1. CuGaO₂ doped with magnesium (10^20.7 atoms/cm³) and silver (10^17.4 atoms/cm³) and grown in 10^−0.5 bar of hydrogen at 1100 °C, copper share 1 and anion share 0.6: r2SCAN (remark: hydrogen from H2 or its compound with the anion, whichever gives it the lower chemical potential) decimal logarithm of the hole number density per cubic centimetre 20.28, chemical-potential supersaturation -0.602 eV
2. NpPa₃ [Pm-3m, #221]: DFT-PBE computed band gap 0.00 eV
3. SbO₅As [Pnma, #62]: r2SCAN+rVV10 electron density-of-states effective mass 0.34 m₀, minimum directional electron effective mass 0.30 m₀, m*e along the heaviest axis 0.41 m₀, energy of the next band above the CBM at the same k-point, relative to the CBM 2.11 eV, hole density-of-states effective mass 6.59 m₀, mh* along the lightest direction 2.07 m₀
4. Hf3SnB [Pm-3m]: r2SCAN+rVV10 magnetization M 0.00 μ_B/atom
5. BiB3O6 [Pca21]: DFT-r2SCAN STH binding energy 0.55 eV, single-particle level of the hole polaron measured from the VBM 2.07 eV
6. Al₁₂Ga₂₄N₃₆ doped with magnesium: HSE06 multiphonon capture (equal parabolas, linear coupling) plus radiative capture base-10 logarithm of the hole capture coefficient -4.20 cm³/s
7. lead scandium antimonate [Fm-3m, #225]: DFT-HSE06 computed band gap 3.88 eV
8. B2 InY: DFT-r2SCAN magnetization M 0.00 μ_B/atom
9. ZnLiKO₂ [C2/m, #12], neutral V_Zn, in the zinc-rich limit: DFT-r2SCAN formation enthalpy 5.00 eV
10. CdLu₂Se₄ [P2/c, #13]: r2SCAN+rVV10 magnetization M 0.00 μ_B/atom
11. IrLaSi [P2₁3, #198]: DFT-r2SCAN ρ_calc 9.05 g cm⁻³, signed distance to the hull of all other phases (positive above) -73 meV per atom, cohesive energy 6.34 eV/atom, electronic density of states at the Fermi level N(EF) 0.31 per eV per atom
12. Mg₂GeS₄ [Fd-3m, #227]: DFT-r2SCAN ρ_calc 3.03 g cm⁻³, signed distance to the hull of all other phases (positive above) 109 meV per atom, cohesive energy 3.79 eV/atom